Compound & Symmetry & Method & Result \\
\hline
Au₄La & I4/mmm, No. 139 & DFT (r2SCAN) & average La Bader charge 1.77 e; average Au Bader charge -0.44 e \\
C₁₀H₆Br₆HgN₂ & C2/m, No. 12 & r2SCAN+rVV10 & average Hg Bader charge 0.86 e; average C Bader charge 0.21 e; average N Bader charge -1.29 e; average H Bader charge 0.13 e; average Br Bader charge -0.20 e \\
ordered BaAu₃Sn₀.₅Si₀.₅ & R3̄m, No. 166 & DFT (r2SCAN) & average Ba Bader charge 1.40 e; average Au Bader charge -0.74 e; average Sn Bader charge 0.41 e; average Si Bader charge 1.25 e \\
Nb₂Ta₉ & C2/m, No. 12 & DFT (r2SCAN) & average Ta Bader charge -0.04 e; average Nb Bader charge 0.17 e \\
Cr₂CsO₈Y & P3̄m1, No. 164 & DFT (r2SCAN) & average Cs Bader charge 0.93 e; average Y Bader charge 2.34 e; average Cr Bader charge 2.22 e; average O Bader charge -0.96 e \\
As₃Fe₂Te & Pm, No. 6 & DFT (r2SCAN) & average Fe Bader charge 0.34 e; average As Bader charge -0.22 e; average Te Bader charge -0.03 e \\
Mg3Zn2Ga3 & Cmcm & DFT (r2SCAN) & average Mg Bader charge 1.56 e; average Zn Bader charge -0.74 e; average Ga Bader charge -1.06 e \\
Au₂Ga₂Zn & P3̄m1, No. 164 & DFT (r2SCAN) & average Au Bader charge -0.89 e; average Zn Bader charge 0.55 e; average Ga Bader charge 0.62 e \\
Ce₂PaRb₃Se₆ & C2/m, No. 12 & r2SCAN+rVV10 & average Rb Bader charge 0.78 e; average Ce Bader charge 1.76 e; average Pa Bader charge 2.02 e; average Se Bader charge -1.31 e \\
Mg₉Pd₂Sr & I4₁/amd, No. 141 & DFT (r2SCAN) & average Sr Bader charge 1.31 e; average Mg Bader charge 0.88 e; average Pd Bader charge -4.62 e \\
LaPdSn₃ & Pmn2₁, No. 31 & DFT (r2SCAN) & average La Bader charge 1.46 e; average Pd Bader charge -0.95 e; average Sn Bader charge -0.17 e \\
Na2Ag2PuSe4 & C2/m & DFT (r2SCAN) & average Na Bader charge 0.87 e; average Ag Bader charge 0.20 e; average Pu Bader charge 1.78 e; average Se Bader charge -0.98 e \\
CaIrLa₂O₆ & P2₁/c, No. 14 & DFT (r2SCAN) & average Ca Bader charge 1.53 e; average La Bader charge 2.14 e; average Ir Bader charge 1.73 e; average O Bader charge -1.26 e \\
N₂PS₂Y₆ & C2/m, No. 12 & DFT (r2SCAN) & average Y Bader charge 1.57 e; average P Bader charge -2.03 e; average N Bader charge -2.07 e; average S Bader charge -1.61 e \\
CsLiS₃U & Cmcm, No. 63 & r2SCAN+rVV10 & average Cs Bader charge 0.82 e; average Li Bader charge 0.87 e; average U Bader charge 2.12 e; average S Bader charge -1.27 e \\
HgI₄Sr₂ & R3̄m, No. 166 & r2SCAN+rVV10 & average Sr Bader charge 1.54 e; average Hg Bader charge -0.02 e; average I Bader charge -0.76 e \\
Lu₂PbTe₄ & P2/m, No. 10 & r2SCAN+rVV10 & average Pb Bader charge 0.87 e; average Lu Bader charge 1.80 e; average Te Bader charge -1.12 e \\
AsCNaO₇V & P2₁, No. 4 & r2SCAN+U & average Na Bader charge 0.91 e; average V Bader charge 2.26 e; average C Bader charge 2.34 e; average As Bader charge 2.88 e; average O Bader charge -1.20 e \\
Al₅TaTi₆ & Cmmm, No. 65 & DFT (r2SCAN) & average Ti Bader charge 0.85 e; average Ta Bader charge -0.93 e; average Al Bader charge -0.83 e \\
C12H14Cl2N2OSZn & P-1 & r2SCAN+rVV10 & average Cl Bader charge -0.72 e \\
Si₂C₂H₃Cl₅ & P1̄, No. 2 & r2SCAN+rVV10 & average Si Bader charge 2.95 e; average C Bader charge -1.12 e; average H Bader charge 0.06 e; average Cl Bader charge -0.77 e \\
AgF₄Sr & I4/mcm, No. 140 & DFT (r2SCAN) & average Ag Bader charge 1.26 e; average Sr Bader charge 1.73 e; average F Bader charge -0.75 e \\
MoZn₃ & Cmmm, No. 65 & DFT (r2SCAN) & average Mo Bader charge 0.14 e; average Zn Bader charge -0.05 e \\
GaLa₂Te & P4/mmm, No. 123 & r2SCAN+rVV10 & average La Bader charge 1.41 e; average Ga Bader charge -1.41 e; average Te Bader charge -1.41 e \\